First-principles data

r2SCAN gives Ni substituting for Co in Fe5CoPt4 (Pmmm) (1 in 4) a substitution energy of -0.22 eV.
N12 predicts that an isolated sheet of RhSbSe$_4$ (C2/m, monoclinic) (2-layer stack) has an ionisation energy of 5.24 eV.
HSE06 gives TaVCrC$_2$(11$\bar{2}$0) (R3m, rhombohedral) (5.9 Å thick) (remark: doubtful: it includes the strain energy of another functional's geometry) a γ$_{surf}$ of 2.74 J m⁻².
r2SCAN+SOC gives ordered Sn$_{0.5}$Ge$_{0.25}$Si$_{0.25}$ (I2$_1$2$_1$2$_1$, orthorhombic) (remark: doubtful: it includes the strain energy of another functional's geometry) a formation energy from the elements of 0.09 eV per atom.
HSE06 gives a Cd atom occupying a Bi lattice site (Cd$_\text{Bi}$) (site 2 of 2) in Sr$_2$Bi$_2$O$_5$ (Pnma, orthorhombic) (1/8 substitution) a substitution energy of 2.62 eV.
mTASK predicts that AgIn$_4$(110) (I4/m, tetragonal) (14.6 Å thick) (remark: doubtful: the k-mesh, or the interpolation on it, may be too coarse) has an average DOS within approximately ±0.2 eV of the Fermi level of 0.394 states/eV per atom.
HSE06 gives the (11-20) surface of HfNbWC3 (P3m1) (4.7 Å film) a theoretical band-gap energy of 0.00 eV.
PBEsol predicts that CaPbSn$_2$O$_6$ (P4/mmm, tetragonal) has a V/N of 13.3 Å3/atom.
r2SCAN predicts that a Mg atom occupying a Cu lattice site (Mg$_\text{Cu}$) (site 2 of 3) in CoNi$_3$Cu$_4$ (P4mm, tetragonal) (1/16 substitution) has a lattice parameter a of 3.536 Å, a unit-cell parameter c of 7.139 Å, a mean distance between the dopant and its 12 nearest neighbours of 2.563 Å and a ΔV/V (per-atom volumes) of 1.324 %.
MACE-MPA-0 (machine-learned potential) gives a Zn atom occupying an Ag lattice site (Zn$_\text{Ag}$) in RbAg$_2$PS$_2$Se$_2$ (C2, monoclinic) (1/8 substitution) a substitution energy of -0.54 eV.
r2SCAN predicts that Li$_2$CaGe (Fm$\bar{3}$m, cubic) (remark: doubtful: the gap is so narrow that the bands may be crossed or inverted) has a theoretical band-gap energy of 0.14 eV.
PET-MAD-S 1.6+D3(BJ) (machine-learned potential) gives S substituting for As (8-fold site) in Nb4Rh5As5 (I-4) (1 in 15) a substitution energy of 0.26 eV.
HSE06 predicts that CrZrCN (R3m) (remark: not the ground state) has a magnetic moment of 0.71 μB per atom.
HSE06 predicts that a neutral Al interstitial in Sr2Ga3Al (P-6m2) (24-atom cell, from the pure elements) (remark: doubtful: it includes the strain energy of another functional's geometry) has a formation energy E$_f$ of 1.21 eV.
LDA predicts that a neutral Ga vacancy (V$_\text{Ga}$) (site 2 of 4) in ordered Ga$_{0.8}$Al$_{0.2}$As$_{0.2}$Sb$_{0.8}$ (Cm, monoclinic) (pure-element reservoirs, 30-atom supercell) (remark: doubtful: it includes the strain energy of another functional's geometry) has a formation energy E$_f$ of 2.55 eV.
PBEsol predicts that the (11-20) surface of 4H-Ag (P63/mmc) (7.2 Å film) (remark: doubtful) has an average DOS within approximately ±0.2 eV of the Fermi level of 0.209 states/eV per atom.